Calculated properties

crystal & case & theory & remark & core-level C 1s binding-energy shift (relative to C bonded to 2 H, N and C in gaseous Hf(NEt2)4, a mean over 8 such atoms) [eV] & initial-state part of the C 1s shift (relative to C bonded to 2 H, N and C in gaseous Hf(NEt2)4, a mean over 8 such atoms) [eV] & final-state (screening) part of the C 1s shift (relative to C bonded to 2 H, N and C in gaseous Hf(NEt2)4, a mean over 8 such atoms) [eV] \\
\hline
(-111)-oriented monoclinic HfO$_2$ after surface hydroxylation (2.3 × 10¹⁴ terminal and 2.3 × 10¹⁴ bridging OH groups/cm²) & C atom (in C8H20HfN2; bonded to 2 H, N and C; one of 4 alike) of the adsorbed product of the step O-H* + O-Hf(NEt2)3* → (O)2Hf(NEt2)2* + HNEt2 (earlier: Hf(NEt2)4 binds at O-H and loses NEt2 as HNEt2), at a coverage of 0.76/nm² & r2SCAN ΔSCF on r2SCAN+rVV10 geometries & not checked against measurements; the product may have lower forms & -0.56 & 0.33 & -0.89 \\